First-principles data

According to PBEsol, AgNaCdSiS4 (I-4) (remark: without LO-TO splitting) has a highest-frequency Γ mode without LO–TO splitting of 513 cm⁻¹.

At the HSE06 level, MgZr3Ti2 (P4/mmm, tetragonal) (remark: without LO-TO splitting) shows a highest-frequency Γ mode without LO–TO splitting of 241 cm⁻¹.

According to PBEsol, V5Au (Cmmm, orthorhombic) (remark: without LO-TO splitting) has a highest-frequency Γ mode without LO–TO splitting of 292 cm⁻¹.

At the vdW-DF3-opt1 level, LaInF6 (Fm-3m, cubic) (-1% equibiaxial strain in (001)) (remark: without LO-TO splitting) shows a highest-frequency Γ mode without LO–TO splitting of 603 cm⁻¹.

At the BEEF-vdW level, RuAu3 (Cmmm) (on the lattice of RuRh3) (remark: without LO-TO splitting) shows a highest-frequency Γ mode without LO–TO splitting of 273 cm⁻¹.

At the PET-OMat-S (machine-learned potential) level, BaCaMo4O8 (Amm2, orthorhombic) (uniaxial strain ∥ [001]: +2.4%) (remark: doubtful: it relaxed to a cell whose proportions differ from the given one's by over 8%; without LO-TO splitting) shows a highest-frequency Γ mode without LO–TO splitting of 582 cm⁻¹.

According to r2SCAN, GeSiC2 (R3m, rhombohedral) (remark: without LO-TO splitting) has a highest-frequency Γ mode without LO–TO splitting of 902 cm⁻¹.

At the PBEsol level, FeN4 (P-1, triclinic) (-1% equibiaxial strain in (001)) (remark: without LO-TO splitting) shows a highest-frequency Γ mode without LO–TO splitting of 1179 cm⁻¹.

At the PET-OMat-S+D3(BJ) (machine-learned potential) level, CuAu-type InGaAs2 (uniaxial strain ∥ [001]: +2%) (remark: without LO-TO splitting) shows a highest-frequency Γ mode without LO–TO splitting of 239 cm⁻¹.

According to rVV10, V2ZrS5Te (P3m1) (on the lattice of V2MoS5Te) (remark: without LO-TO splitting) has a highest-frequency Γ mode without LO–TO splitting of 397 cm⁻¹.

At the r2SCAN+D3(BJ) level, Hf6TeSe3 (Amm2, orthorhombic) (+0.5% equibiaxial strain in (001)) (remark: without LO-TO splitting) shows a highest-frequency Γ mode without LO–TO splitting of 206 cm⁻¹.

According to LDA, Sn2BiSbSe5 (R3m) (remark: without LO-TO splitting) has a highest-frequency Γ mode without LO–TO splitting of 197 cm⁻¹.